First-principles data

## In₂N₄ScY (C2/m)
rev-vdW-DF2 results
E_f: -0.9 eV/atom

## AuGa₂SnSr (Imm2)
DFT (LDA) results
E_f: -0.6 eV/atom

## ilmenite sodium metaniobate
SevenNet-0+D3(BJ) (machine-learned potential) results
E_f: -2.5 eV/atom
observed: NaNbO3 (Pbcm): formation enthalpy = -1315.9 kJ/mol (298 K)

## ZrSi (Fm-3m)
WC results
E_f: -0.8 eV/atom
observed: ZrSi (B27, Pnma): formation enthalpy = -35.3 kcal/mol (298 K)

## Al₂Mg₆N (Fm3̄m)
DFT (LDA) results
E_f: -0.3 eV/atom

## CNVZr (R3m)
MS1 results
E_f: -1.0 eV/atom

## CsH₂Pt (Cmcm)
r2SCAN+D3(BJ) results
E_f: -0.3 eV/atom

## ZrTiN2 (Pmmn)
hybrid DFT (HSE06) results
remark: doubtful: it includes the strain energy of another functional's geometry
E_f: -1.8 eV/atom